First-principles data

crystal  space group  theory  DOS within ~0.2 eV of E<sub>F</sub> [states/eV per atom]  spin polarization around the Fermi energy [%]  largest on-site spin moment [μB]
AgCoTi<sub>4</sub>  P4/mmm  r2SCAN meta-GGA  0.582  7.27  1.177